Calculated properties

crystal  space group  case  functional  remark  result
monoclinic fergusonite LuNbO4  -  lutetium-site calcium, substituted fraction x = 1/4  DFT (LDA)  doubtful  total spin magnetic moment of the cell 0.016 Bohr magnetons; largest single-site spin moment (m_max) 0.001 Bohr magnetons
orthorhombic LaFeO3  Pnma  oxygen-site nitrogen (5-fold site), substituted fraction x = 1/24  HSEsol  -  total spin magnetic moment of the cell 39 Bohr magnetons; largest single-site spin moment (m_max) 4.099 Bohr magnetons
rhombohedral Rb3NbSe3Te  R3m  neutral niobium-site vacancy, supercell of 32 atoms  SCAN+rVV10  -  total spin magnetic moment of the cell 0.999 Bohr magnetons; largest single-site spin moment (m_max) 0.241 Bohr magnetons
Rb4AuI2Cl  P2/m  neutral I vacancy (site 2 of 2), 32-atom cell  r2SCAN+D3(BJ)  -  total spin magnetic moment of the cell 1 Bohr magnetons; largest single-site spin moment (m_max) 0.021 Bohr magnetons
orthorhombic MgVO3  Cmcm  vanadium-site iridium, substituted fraction x = 1/6  DFT-r2SCAN  -  total spin magnetic moment of the cell 4 Bohr magnetons; largest single-site spin moment (m_max) 0.784 Bohr magnetons
CaCuW2O8  P-1  neutral Cu-on-W antisite, 36-atom cell  DFT-r2SCAN  -  total spin magnetic moment of the cell 4 Bohr magnetons; largest single-site spin moment (m_max) 0.828 Bohr magnetons
scheelite-type CaMoO4  I41/a  Lu substituting for Ca, 12.5% Lu  LC-ωPBE  -  total spin magnetic moment of the cell 1 Bohr magnetons
tetragonal TaP  I4_1md  tantalum-site manganese, 5.56% Mn doping  DFT-r2SCAN  doubtful: the moment doesn't fit the electron count, so bands are partly filled on this k-mesh  total spin magnetic moment of the cell 2.684 Bohr magnetons; largest single-site spin moment (m_max) 3.396 Bohr magnetons
chalcopyrite CuAlS2  I-42d  Hg substituting for Cu, 10% Hg  DFT (LDA)  -  total spin magnetic moment of the cell 0.922 Bohr magnetons; largest single-site spin moment (m_max) 0.220 Bohr magnetons
Ag2BiO3  Pnn2  Br substituting for O (site 1 of 3), 1 in 12  r2SCAN+D3(BJ)-ATM  -  total spin magnetic moment of the cell 1 Bohr magnetons; largest single-site spin moment (m_max) 0.168 Bohr magnetons
orthorhombic CuGeO3  -  germanium-site selenium, 12.5% Se doping  rVV10  not the ground state  total spin magnetic moment of the cell 7.96 Bohr magnetons; largest single-site spin moment (m_max) 0.645 Bohr magnetons
cubic BaZrO3  -  zirconium-site chromium, substituted fraction x = 1/8  r2SCAN-L  -  total spin magnetic moment of the cell 2 Bohr magnetons; largest single-site spin moment (m_max) 2.017 Bohr magnetons
CdSb2O6  P-31m  Sn substituting for Sb, 1 in 6  DFT (LDA)  -  total spin magnetic moment of the cell 1 Bohr magnetons; largest single-site spin moment (m_max) 0.060 Bohr magnetons
trigonal GaAlN2  P3m1  nitrogen-site silicon (site 7 of 8), 4.17% Si doping  DFT-r2SCAN  doubtful: the moment doesn't fit the electron count, so bands are partly filled on this k-mesh  total spin magnetic moment of the cell 0.750 Bohr magnetons; largest single-site spin moment (m_max) 0.144 Bohr magnetons
tetragonal ZnBr2  I-42d  zinc-site gallium, substituted fraction x = 1/10  DFT-PBEsol  -  total spin magnetic moment of the cell 1 Bohr magnetons; largest single-site spin moment (m_max) 0.258 Bohr magnetons
triclinic MgV4O10  P-1  neutral vanadium-site vacancy (6-fold site), supercell of 30 atoms  r2SCAN+D3(BJ)-ATM  -  total spin magnetic moment of the cell 1 Bohr magnetons; largest single-site spin moment (m_max) 0.490 Bohr magnetons